WMo3N2 (P-4m2), neutral N vacancy (next to 2 Mo and 4 W), 24-atom cell
functional: r2SCAN+SOC
density of states within about 0.4 eV of the Fermi level: 0.578 states/eV per atom

ordered Hf<sub>2.5</sub>Ti<sub>0.5</sub>CN<sub>2</sub> (P-3m1), neutral vacant hafnium site (VHf) (site 3 of 3), 36-atom simulation cell
functional: DFT (r2SCAN)
density of states within about 0.4 eV of the Fermi level: 0.230 states/eV per atom

InZnRhSr (R3m), neutral indium-on-rhodium antisite (InRh), 32-atom simulation cell
functional: DFT (r2SCAN)
remark: doubtful: the average over energy may be far from the value at the Fermi level itself, and can even change the other way
density of states within about 0.4 eV of the Fermi level: 0.531 states/eV per atom

B2 CoAl (Pm-3m), Si substituting for Al, 1 in 16
functional: rev-vdW-DF2
density of states within about 0.4 eV of the Fermi level: 0.562 states/eV per atom